Fm-3m Ir(111) on P212121 Ag2SiO3(001) by r²SCAN+rVV10 with HSE06 band edges (remark: this method failed a lab check: a barrier's change between two metals on one substrate) => electron injection barrier 1.02 eV, hole injection barrier 0.996 eV
Y0.6B0.4O1.5/4H-SiC by r²SCAN with hybrid band edges (remark: a learned potential made the glass; this method failed a lab check: barrier for electrons) => band offset CBM(Y0.6B0.4O1.5) − CBM(4H-SiC) 1.28 eV
Pm-3m BaMoO3(110) on P-4m2 Ga2AsP(100) [zincblende (110)] by r²SCAN+rVV10 with HSE06 band edges (remark: this method failed a lab check: a barrier's change between two metals on one substrate) => electron injection barrier 1.11 eV, hole injection barrier 0.652 eV
Au(111) [Fm-3m] contact to Nd2O2Se(0001) [P-3m1] by r²SCAN+rVV10 with HSE06 band edges (remark: this method failed a lab check: a barrier's change between two metals on one substrate; 4f levels left out) => electron injection barrier 2.10 eV, hole injection barrier 0.881 eV
Mo/In2AsP(110) by r²SCAN with HSE06 band edges (remark: this method failed a lab check: a barrier's change between two contacts on one III–V crystal; this method failed a lab check: a barrier's change between two nitrides or other such compounds on Si or Ge) => electron injection barrier -0.158 eV, hole injection barrier 0.908 eV
VTc(110) [Pm-3m] contact to TiS2(0001) [P-3m1] by r²SCAN+rVV10 with HSE06 band edges (remark: this method failed a lab check: a barrier's change between two metals on one substrate) => electron injection barrier 0.239 eV, hole injection barrier 0.375 eV
LaBi(100) [Fm-3m] contact to Ga3PO7(11-20) [R3m] by r²SCAN+rVV10 with HSE06 band edges (remark: this method failed a lab check: a barrier's change between two metals on one substrate) => electron injection barrier 1.20 eV, hole injection barrier 4.27 eV
P4/mmm CoPt(001) on Fd-3m ZnGa2O4(100) by r²SCAN+rVV10 with HSE06 band edges (remark: this method failed a lab check: a barrier's change between two metals on one substrate) => electron injection barrier 0.831 eV, hole injection barrier 3.59 eV
Ti8Se3(001) [C2/m] contact to Ga2AsP(100) [P-4m2] [zincblende (110)] by r²SCAN+rVV10 with HSE06 band edges (remark: this method failed a lab check: a barrier's change between two metals on one substrate) => electron injection barrier 0.970 eV, hole injection barrier 0.790 eV
Ta5Si3(110) [I4/mcm] contact to RbPrSe2(10-11) [R-3m] by r²SCAN+rVV10 with HSE06 band edges (remark: this method failed a lab check: a barrier's change between two metals on one substrate; 4f levels left out) => electron injection barrier 0.237 eV, hole injection barrier 2.28 eV
Ni3Se2(11-20) [R32] contact to BaPdS2(110) [Cmcm] by r²SCAN+rVV10 with HSE06 band edges (remark: this method failed a lab check: a barrier's change between two metals on one substrate) => electron injection barrier 0.168 eV, hole injection barrier 1.03 eV
PrMg(110) [Pm-3m] contact to SrTiO3(110) [Pm-3m], lattice match 2 by r²SCAN+rVV10 with HSE06 band edges (remark: this method failed a lab check: a barrier's change between two metals on one substrate; 4f levels left out) => electron injection barrier 0.0747 eV, hole injection barrier 3.26 eV